Simulation summary

Crystal	Symmetry	Case	Theory	Remark	Substitution energy [eV]
Hf3Pd4Bi2Sb2	Fmm2	Ta substituting for Hf (site 2 of 2), 1 in 9	GAM	doubtful: it includes the strain energy of another functional's geometry	2.21
Ge<sub>3</sub>Si<sub>3</sub>C<sub>4</sub>	Imm2	In substitutional on Ge (site 1 of 3), 1 in 15	r2SCAN+rVV10+SOC	doubtful: it includes the strain energy of another functional's geometry	0.30
Pb<sub>7</sub>Se<sub>4</sub>Te<sub>3</sub>	Cm	I substitutional on Se (site 2 of 4), 1 in 12	PBEsol	doubtful	0.34
InCu<sub>4</sub>Pd	F-43m	Sn substitutional on In, 1 in 4	HSE06	-	0.27
NaPd3Ge2	Imma	Au substituting for Pd (site 2 of 2), 1 in 18	r2SCAN+SOC	doubtful: it includes the strain energy of another functional's geometry	0.88
Ca2TeF2	I4/mmm	La substituting for Ca, 1 in 10	r2SCAN	-	0.88
CdHg5Te6	P1	Cu substituting for Hg (site 3 of 5), 1 in 10	WC	doubtful: it includes the strain energy of another functional's geometry	0.94
Sn<sub>3</sub>Ge<sub>2</sub>	Cm	In substitutional on Ge (next to 3 Ge and 1 Sn), 1 in 12	PBEsol	-	0.01
Sn<sub>4</sub>Pt<sub>2</sub>Fe	P-1	Ni substitutional on Fe, 1 in 4	PBEsol	-	-0.81
Ti2AlN	P63/mmc	Bi substituting for Ti, 1 in 16	N12	-	4.86
Mn<sub>3</sub>Ni<sub>2</sub>O<sub>8</sub>	C2/m	Sb substitutional on Ni, 1 in 8	PBEsol	-	0.53
SnAuAs	P3m1	Bi substitutional on Sn, 1 in 9	r2SCAN	-	0.30
LiH<sub>2</sub>AsOF<sub>6</sub>	Imma	Mg substitutional on Li, 1 in 4	r2SCAN	doubtful: two programs disagree under PBEsol	-0.20
chalcopyrite cadmium germanium arsenide	-	Bi substitutional on Ge, 1 in 10	WC	doubtful: it includes the strain energy of another functional's geometry	1.14
zinc silicate-II	-	Te substitutional on Si, 1 in 4	PBEsol	-	6.70
GeSb<sub>2</sub>Se<sub>2</sub>Te<sub>2</sub>	Cm	I substitutional on Te (next to 3 Ge and 3 Sb), 1 in 12	GAM	doubtful: it includes the strain energy of another functional's geometry	-0.13
α-copper indium diselenide	-	Te substitutional on In, 1 in 8	PET-MAD-S 1.6 (machine-learned potential)	-	2.97
Zn4SSeTe2	R3m	I substituting for Se (site 2 of 2), 1 in 6	LDA	doubtful: it includes the strain energy of another functional's geometry	1.37
GaPd<sub>5</sub>P	P4/mmm	Al substitutional on Ga, 1 in 4	r2SCAN	-	-0.64
NiPtCa<sub>2</sub>N	P4/mmm	Pd substitutional on Pt, 1 in 6	HSE06	-	0.23
3R-molybdenum disulfide	R3m	Si substitutional on Mo, 1 in 12	r2SCAN+D3(BJ)	-	4.28
hafnium trisulfide	P2<sub>1</sub>/m	Bi substitutional on S (site 3 of 3), 1 in 24	r2SCAN+D3(BJ)-ATM	doubtful: it includes the strain energy of another functional's geometry	4.51
Nb5Te	C2/m	I substituting for Te, 1 in 4	PET-MAD-S 1.6 (machine-learned potential)	-	1.98
Cu<sub>3</sub>CsS<sub>2</sub>	P-3m1	As substitutional on S, 1 in 12	PBEsol	-	2.26
CdI2-type SiS2	P-3m1	Nb substituting for Si, 1 in 9	HSE06+D3(BJ)	doubtful: it includes the strain energy of another functional's geometry	0.23
CaIrO3-type magnesium metasilicate	-	Sc substitutional on Mg, 1 in 6	LAK	doubtful: it includes the strain energy of another functional's geometry	0.85
Al<sub>4</sub>InTe<sub>7</sub>	Pmn2<sub>1</sub>	Pb substitutional on Al (site 2 of 2), 1 in 16	LDA	doubtful: it includes the strain energy of another functional's geometry	0.56
FeV<sub>4</sub>Ge<sub>3</sub>	C2/c	Os substitutional on Fe, 1 in 4	r2SCAN	doubtful: the cells may be in different spin or electronic states, so their differences needn't come from the stated change	0.25
wurtz-stannite Cu<sub>2</sub>MgSiSe<sub>4</sub>	-	Sb substitutional on Si, 1 in 4	MACE-MPA-0 (machine-learned potential)	-	1.27
TiZr<sub>2</sub>S<sub>2</sub>Se<sub>4</sub>	P3m1	Ta substitutional on Zr (next to 6 Se), 1 in 8	rev-vdW-DF2	doubtful: it includes the strain energy of another functional's geometry	1.56
AlAg<sub>6</sub>Mg<sub>5</sub>	C2/m	Mn substitutional on Mg (site 3 of 3), 1 in 10	PBEsol	-	1.41
9R-barium ruthenate	R-3m	As substitutional on Ru (site 2 of 2), 1 in 6	optPBE-vdW	doubtful: it includes the strain energy of another functional's geometry	0.43